According to r2SCAN, a Zn atom (bonded to 4 O at 1.92 to 2.03 Å) in low-density amorphous InGaZnO4 (5.53 g/cm³) (defect-free, quenched sample 8) (remark: such values missed their lab check; a learned potential made the glass) has a ⁶⁷Zn quadrupole coupling constant (C_Q) of 9.2 MHz and a quadrupolar asymmetry parameter ηQ of 0.13.